1. 6R-TaS2 (R3m, rhombohedral), antimony substitutional on sulfur (site 1 of 4), site fraction 1/16: r²SCAN+D3(BJ) cell length a 3.343 Å, c-axis lattice parameter 36.19 Å, average distance from the dopant site to its 3 nearest neighbors 2.843 Å, volume change per atom 1.308 %